Calculations on Li$_2$O$_4$PTl (I$\bar{4}$2m, no. 121) (-1.5% [100] uniaxial strain, lateral dimensions fixed) with DFT-PBEsol yield a calculated band gap of 3.27 eV. With DD-r2SCANH, we obtain for ordered BaS$_{0.5}$Te$_{0.5}$ (R3m, no. 160) a calculated band gap of 3.86 eV. When IrMn3 (Pm-3m) is measured, the band gap is 0 eV (L12 (AuCu3 type), metallic, no gap). With DFT-PBEsol, we obtain for IrMn$_3$ (Pm$\bar{3}$m, no. 221) a calculated band gap of 0.00 eV. With r2SCAN+D3(BJ)-ATM, we obtain for Sc3Ti3Ru2Al4 (I4/mmm) (+6.75% shear strain between [100] and [001]) a calculated band gap of 0.00 eV. Calculations on AgHg2AlS4 (I-42m) with WC yield a calculated band gap of 0.65 eV. In the lab, BN (hexagonal, P63/mmc) at ambient pressure shows a band gap of 6.4 eV (approximate). With DFT-HSE06, we obtain for h-BN (P63/mmc) (at 4 GPa) a calculated band gap of 5.42 eV. Calculations on HgPb2Cl4 (C2/m) (on the lattice of HgPb2Br4) with DFT-HSE06 yield a calculated band gap of 2.86 eV. Measurements on unstrained InP (zincblende, F-43m) find a band gap of 1.34 eV (300 K, direct). Calculations on zinc-blende InP (F-43m) (-1.5% biaxial strain in the (110) plane) with DFT-HSE06 yield a calculated band gap of 1.43 eV. With DFT-PBEsol, we obtain for Hg$_3$Mg$_3$S$_4$Te$_2$ (P3m1, no. 156) a calculated band gap of 0.00 eV. In experiments on CoPS (pyrite-type derivative, tetragonal), the band gap is 0.4 eV (298 K). Calculations on pyrite-type cobalt phosphosulfide with DFT-HSE06 yield a calculated band gap of 2.08 eV. With r2SCAN+rVV10, we obtain for In$_2$N (R$\bar{3}$m, no. 166) a calculated band gap of 0.00 eV. With DFT-r2SCAN, we obtain for Al$_2$AsBi$_3$GaIn (Pm, no. 6) a calculated band gap of 0.00 eV. Calculations on KRbS$_4$Sb$_2$ (C2, no. 5) (+0.8% (001) biaxial strain) with DFT-HSE06 yield a calculated band gap of 2.48 eV. Calculations on TiNbAu (P4/nmm) (+2.4% uniaxial strain along [100], other dimensions held) with r2SCAN+rVV10 yield a calculated band gap of 0.00 eV. Calculations on SnSi3CGe3 (Pmm2) with HISS+SOC yield a calculated band gap of 0.86 eV. With DFT-HSE06, we obtain for MgCdS2 (P-4m2) (-2.4% biaxial strain in the (001) plane) a calculated band gap of 3.01 eV.